Calculated properties

C18H8N4O2 in C2/m, monoclinic, at 1 GPa | SG4 | hole mass (harmonic mean over directions) 1.787 m_e
Ba2OPo in P4/nmm, tetragonal | r²SCAN | hole mass (harmonic mean over directions) 0.637 m_e | shear modulus (Hill average) 17.01 GPa | Young's modulus (Hill average) 44.17 GPa | elastic constant C11 61.71 GPa | elastic constant C12 43.76 GPa
Li4HF3 in Pm-3m, cubic, +0.75% uniaxial strain along [111] | rSCAN | hole mass (harmonic mean over directions) 2.154 m_e
Ca4Hf3O10 in I4/mmm | AM05 | hole mass (harmonic mean over directions) 1.329 m_e
C5H3I2N in Fmm2, orthorhombic, at 2 GPa | AK13 | hole mass (harmonic mean over directions) 1.131 m_e
Al2NP in Pmma | rev-vdW-DF2 (remark: doubtful: the cells may differ in a second way, such as a distortion that only some of them made, so their differences needn't come from the stated change) | hole mass (harmonic mean over directions) 0.153 m_e
CaC2 in I4/mmm, tetragonal | optB88-vdW | hole mass (harmonic mean over directions) 2.849 m_e
Li6UO6 in R-3m, rhombohedral, +3% biaxial strain in the (0001) plane | GGA-PBEsol (remark: doubtful: two programs disagree under PBEsol) | hole mass (harmonic mean over directions) 2.426 m_e
C18H12N4 in P-1, triclinic | SCC-DFTB+LJ (tight binding) (remark: doubtful) | hole mass (harmonic mean over directions) 4.272 m_e
CsNa2TaSe3O in Cm, monoclinic, at 2 GPa | GGA-PBEsol | hole mass (harmonic mean over directions) 1.037 m_e
NaCaLuH6 in P-6, -0.8% biaxial strain in the (11-20) plane | r²SCAN+rVV10 (remark: doubtful) | hole mass (harmonic mean over directions) 1.687 m_e
Na3Ba3As2Bi in P-62m, at 1.5 GPa | DFT-LDA | hole mass (harmonic mean over directions) 0.201 m_e
La2STeH2 in P-3m1, trigonal, +3% uniaxial strain along [1-100] | PBEsol+D3(BJ) (remark: doubtful) | hole mass (harmonic mean over directions) 0.629 m_e
wurtzite GaP, +1.12% shear strain between [1-100] and [11-20] | GGA-PBEsol | hole mass (harmonic mean over directions) 0.263 m_e | energy relative to the unstrained cell 0.421 meV/atom | shear stress 0.599 GPa; vs experimental value: unstrained GaP (F-43m): hole mass = 0.5 m_e (mean value)
KCuH3 in I4/mmm, tetragonal | MS1 | hole mass (harmonic mean over directions) 0.316 m_e
YTaN2O in Fmmm, orthorhombic | GGA-PBEsol | hole mass (harmonic mean over directions) 0.308 m_e